Computed values

α-cristobalite SiO2(101) with a single-silanol density of 4.9 nm⁻², band of the bend of CH bonded to two C (mixed with the skeletal bend at C bonded to two C and Si; the 7th highest in wavenumber of 8 such; one mode per cell) at the reacting site after the step O-H* + SiPh(OMe)3 → O-SiPh(OMe)2* + MeOH, 1.6 nm² cell
functional: r2SCAN+rVV10
remark: the product may have lower forms
share of the named motion in the band: 44 %